DFT results

When aqueous [Ga(C2H4NO2)3] (octahedral, singlet, ligand bound by 3 amine N and 3 carboxyl O; ligand, in any protonation state: glycinate) is calculated with ωB97M-V/SMD//B3LYP-D4 with no outer waters, the IAO-derived charge on the gallium atom is 1.23 e, the mean intrinsic atomic orbital charge per glycinate ligand is -0.41 e and the maximum hydrogen IAO charge is 0.352 e.